Simulation summary

Within r2SCAN+rVV10, the point defect Ba_{As} in alpha-arsenic telluride (No. 12) (on the 4i site with 3 Te neighbours at a mean 2.67 Å) is found to have a net atomic charge of Ba from Bader analysis, defect charge state +1 of 1.37 e and a net atomic charge of Ba from Bader analysis, defect charge state -1 of 1.29 e. Within r2SCAN+rVV10, Ba on Al's site in Al4Sb3As (P-43m) (an ordered alloy) is found to have a net atomic charge of Ba from Bader analysis, defect charge state +1 of 1.25 e, a net atomic charge of Ba from Bader analysis, defect charge state 0 of 1.26 e and a net atomic charge of Ba from Bader analysis, defect charge state -1 of 1.27 e.